Calculated properties

When V_Ti–V_O in anatase titanium(IV) oxide is calculated with r²SCAN (remark: the host may rearrange around v_O–v_Ti(+1); the host may rearrange around v_Ti(-1)), the binding energy (positive if they attract) (v_O(+2) + v_Ti(-1) → v_O–v_Ti(+1)) is 1.27 eV. We ran r²SCAN+rVV10 on a substitutionally disordered alloy of Ru0.05Mo0.95S2 in R3m and found that its mixing energy is 11.1 meV/atom, its interaction parameter is 0.704 eV per shared site, its density is 4.92 g/cm³ and its volume above Vegard's law is 0.3 %. When the point defect O_Bi in monoclinic BiI5Sr4 in C2/m is calculated with r²SCAN+rVV10 with HSE06 band edges, the transition level above valence band (+1/0) is 0.77 eV, the transition level below conduction band (+1/0) is 1.21 eV, the transition level above valence band (0/-1) is 1.89 eV and the transition level below conduction band (0/-1) is 0.10 eV. When O_N–Mg_Ga in wurtzite gallium mononitride in P63mc is calculated with HSE06, the net spin moment (charge 0) is 0 μB. We ran r²SCAN on the (001) surface of RhPtIn4 in P4/mmm (ending in half a plane of Pt over 2 In) and found that its tensile surface stress averaged over directions is 0.2 N/m. When Y_Hf–Ga_Hf in monoclinic hafnium zirconate in Pc (ordered mixed crystal) is calculated with r²SCAN, the transition level above valence band (-1/-2) is 0.45 eV. We ran r²SCAN with HSE06 band edges on F on O's site in rutile GeO2 in P42/mnm (in the growth that favours it most) and found that its formation energy with Fermi level at valence band top (charge +1) is -2.16 eV and its formation energy with Fermi level at valence band top (charge 0) is 1.55 eV. We ran r²SCAN with HSE06 band edges on interstitial H in hexagonal InGaO3 in P63/mmc and found that its transition level above valence band (+1/0) is 3.25 eV and its transition level below conduction band (+1/0) is 0.02 eV. When the point defect V_F^0 in rhombohedral barium hexafluoroiridate(IV) in R-3 (F-rich conditions) is calculated with r²SCAN, the formation energy is 4.12 eV. When the (0001) Fe2P-type GePt2 surface (terminated by Pt3Ge2 over Pt3Ge) is calculated with r²SCAN, the work function is 4.95 eV. We ran r²SCAN+rVV10 with HSE06 band edges on the point defect V_Sn in monoclinic GeS3Sn in P21/c (remark: further charges may be stable) and found that its transition level above valence band (+2/0) is 0.18 eV, its transition level below conduction band (+2/0) is 1.99 eV, its transition level above valence band (-1/-2) is 0.46 eV and its transition level below conduction band (-1/-2) is 1.70 eV. When the (100) orthorhombic AlNOZn surface in Pca21 (terminated by AlNOZn over AlNOZn) is calculated with r²SCAN, the filled surface states above valence top is 0.59 eV and the tensile surface stress averaged over directions is -1.6 N/m. When the (100) tetragonal Al8Ge surface in I4/mmm (terminated by half a plane of Al2Ge over 3 Al) is calculated with r²SCAN, the tensile surface stress averaged over directions is 0.8 N/m. When the (210) orthorhombic PdSiTi surface in Pnma (terminated by Si over Ti) is calculated with r²SCAN, the tensile surface stress averaged over directions is 1.8 N/m. We ran r²SCAN on the (331) fluorite calcium difluoride surface (terminated by F over Ca, from the bulk band edges) and found that its electron affinity is -0.09 eV. When the (10-12) hexagonal IO6PbRb surface in P6322 (terminated by O over O and 2 O, from the bulk band edges) is calculated with HSE06, the ionization energy is 8.41 eV.